Task: estimate the r²SCAN result for Sc2Mn3Si (C2).
Answer: electric field gradient V_zz at Sc -1.93 ×10²¹ V/m², electric field gradient asymmetry η at the scandium nucleus 0.62, absolute value of the nuclear quadrupole coupling constant of scandium 10.3 MHz, highest Sc NQR frequency 2.12 MHz, electric field gradient V_zz at Si -1.02 ×10²¹ V/m² and electric field gradient asymmetry η at the silicon nucleus 0.01

Q: What does r²SCAN give for Sc10Ge6C (P-31m)?
A: The 3d-projected electron count per Sc site in the occupied bands is 1.8, the DOS-weighted average of E − E_F over occupied Sc 3d states is -1.93 eV, the 4s-projected electron count per Ge site in the occupied bands is 1.4, the DOS-weighted average of E − E_F over occupied Ge 4s states is -8.60 eV, the 4p-projected electron count per Ge site in the occupied bands is 3.4 and the DOS-weighted average of E − E_F over occupied Ge 4p states is -2.41 eV.

Task: estimate the r²SCAN result for Sc2Hf2Ag (I4/mmm) (remark: metallic, and in good metals electrons carry most of the heat).
Answer: B/G 1.82, speed of longitudinal sound waves 4.12 km s⁻¹, transverse wave speed c_T 2.32 km s⁻¹, average sound speed v_avg 2.58 km s⁻¹, Θ_D 275 K and minimum phonon thermal conductivity 0.62 W m-1 K-1

Task: estimate the r2SCAN+U result for NiVF6 (P-1).
Answer: 3d-projected electron count per Ni site in the occupied bands 8.1, occupied Ni 3d band centre relative to the VBM -2.78 eV, 3d-projected electron count per V site in the occupied bands 2.7, occupied V 3d band centre relative to the VBM -4.04 eV, 2p-projected electron count per F site in the occupied bands 5.6 and occupied F 2p band centre relative to the VBM -4.24 eV

Q: What does r²SCAN give for CaRh3Si2 (Imma)?
A: The ε_1 at 633 nm is -0.98 and the absorptive part ε_2 of the complex permittivity for 633 nm light is 15.

Q: What does r²SCAN give for NaVIO6 (P312)?
A: The V spin moment magnitude (with SOC) is 0.72 μB.

Q: What does r2SCAN+rVV10 give for Ca2NiZn (R3m)?
A: The electric field gradient V_zz at Ni is 1.87 ×10²¹ V/m², the electric field gradient asymmetry η at the nickel nucleus is 0.00, the absolute value of the nuclear quadrupole coupling constant of nickel is 7.33 MHz, the highest Ni NQR frequency is 3.67 MHz, the electric field gradient V_zz at Zn is 6.40 ×10²¹ V/m² and the electric field gradient asymmetry η at the zinc nucleus is 0.00.

Task: estimate the r²SCAN result for Y5IrCu4 (P4/mmm).
Answer: stiffness matrix element C11 118 GPa, stiffness matrix element C12 72.6 GPa, stiffness matrix element C13 57.1 GPa, stiffness matrix element C33 130 GPa, stiffness matrix element C44 38.1 GPa and stiffness matrix element C66 37.5 GPa

Q: What does r2SCAN+rVV10 give for Cs3Ag2PdBr9 (P-3m1)?
A: The energy width ΔE of the hyperbolic window is 0.00 eV and the interband ε_2 averaged over 800–2500 nm is 14.

Q: What does r²SCAN give for ZnGaAl3 (P21/m)?
A: The reflectivity at 450 nm is 91 %, the reflectivity at 550 nm is 92 %, the reflectivity at 633 nm is 92 % and the reflectivity at 650 nm is 92 %.

Task: estimate the r2SCAN+rVV10 result for Ni2AsS2 (P63/mmc).
Answer: reflectivity at 450 nm 60 %, reflectivity at 550 nm 49 %, reflectivity at 633 nm 52 % and reflectivity at 650 nm 53 %

Task: estimate the r2SCAN+rVV10 result for C10H18 (P2_1/c).
Answer: energy separation between the two highest valence bands 0.00 eV

Task: estimate the r²SCAN result for YScPdZn (F-43m).
Answer: formation enthalpy -0.61 eV atom⁻¹

Q: What does r²SCAN give for Sr2Cu4ZnGa3 (P-4m2)?
A: The spectral position of the reflectivity minimum is 660 nm and the reflectance at the dip minimum is 68 %.

Q: What does r²SCAN give for Zr2Ni6Ge (P-3m1)?
A: The 4d-projected electron count per Zr site in the occupied bands is 3.1, the DOS-weighted average of E − E_F over occupied Zr 4d states is -2.83 eV, the 3d-projected electron count per Ni site in the occupied bands is 8.8, the DOS-weighted average of E − E_F over occupied Ni 3d states is -2.21 eV, the 4s-projected electron count per Ge site in the occupied bands is 1.4 and the DOS-weighted average of E − E_F over occupied Ge 4s states is -10.07 eV.

Q: What does r²SCAN give for scheelite-type YVO4 (I41/a)?
A: The conduction-band effective mass parallel to the ab plane is 2.7 m_e and the electron m* (∥ c) is 21 m_e.